Al2InGa3Sb6 in P31m, +1.2% isotropic strain within the (0001) plane | DFT (PBEsol) | volume 30.3 Å³/atom